First-principles data

Crystal  Symmetry  Case  Theory  Result  measured
BiPbPd  P2₁3, no. 198  -  r2SCAN+rVV10  magnetization M 0.00 μ_B/atom  -
ordered Mg₀.₇₅Hg₀.₂₅  P6₃/mmc, no. 194  -  r2SCAN+rVV10  theoretical energy gap 0.00 eV  band gap 0 eV (hP8 (Na3As), a metal, no gap)
CdPd₅Se  P4/mmm, no. 123  -  r²SCAN  average 700–1350 nm optical absorption per particle volume for a small spherical nanoparticle in water 3.3 μm² per μm³; average 400–700 nm optical absorption per particle volume for a small spherical nanoparticle in water 17.7 μm² per μm³  -
ScPd3H2  I4/mmm  -  r²SCAN  magnetization M 0.00 μ_B/atom  -
ordered BiI₀.₅Br₀.₅  C2/m, no. 12  -  r2SCAN+D4  electron effective mass for density of states calculations 0.33 m0; minimum energy separation to the next conduction band for states near the CBM 0.41 eV; minimum directional electron effective mass 0.12 m0; largest principal value of the conduction-band effective mass tensor 1.54 m0; vertical energy gap from the conduction band edge to the next band up 0.74 eV; valence-band DOS effective mass 1.18 m0  -
Ca₃AsP  R-3, no. 148  -  r2SCAN+rVV10  theoretical Kane energy at the minimum direct band gap 2.75 eV; theoretical absorption onset relative to the band gap 0.09 eV  -
CrAlLi₆O₄F₄  R3m, no. 160  -  r2SCAN+U  ρ 3.31 g/cc; energy above the convex hull of competing phases 5 meV per atom  -
ZrAl₄N₅  R3m, no. 160  -  r²SCAN  magnetization M 0.00 μ_B/atom  -
InGaO3  R3m  temperature: 300, carriers: electrons, doping: 19  r²SCAN  clamped-ion permittivity ε∞ used for AMSET transport calculations 4.1; ε_static as supplied to AMSET 11.5; effective energy of the polar optical phonons 70 meV; longitudinal modulus used as AMSET input 304 GPa  -
rock-salt ScBi  Fm-3m  -  r²SCAN  α_sol (flat surface) 53 %; −ε′/ε″ (250 nm) 0.13; reflectivity R(λ = 250 nm) 42 %; light transmittance τv of a layer of thickness 10 nm under daylight illumination 25 %; reflectivity difference ΔR between polarisations at λ = 250 nm 0 points; ratio of the second-largest to the largest principal plasma energy 1  -
TaRbS₃  P6₃mc, no. 186  -  r2SCAN+rVV10  enthalpy of formation -1.31 eV per atom  -
Ta₂MgC  P6₃/mmc, no. 194  -  r²SCAN  enthalpy of formation -0.35 eV per atom  -